## oxygen vacancy near the a-Al2O3/a-InGaZn4O7 interface, 1.0 Å into the amorphous InGaZn4O7 from interface 1
HISS results
remark: one site in one model; a metastable level in HSE06; the same calculation in HSE06 missed its lab check
transition level above valence band of amorphous InGaZn4O7 (+1/0): 2.27 eV

## O vacancy decorated with 2 H atoms near the amorphous HfO2/amorphous InGaZn4O7 interface, 1.0 Å into the amorphous HfO2 from interface 1
r2SCAN results
remark: one site in one model; one charge is only metastable; the passivant doesn't stay bonded at the defect; the defect moves or rebonds away from this site; a nearby site is lower; a lower state of another sort isn't counted; its depth differs with its charge; the same calculation in HSE06 missed its lab check
transition level above valence band of amorphous InGaZn4O7 (+4/+2): 2.35 eV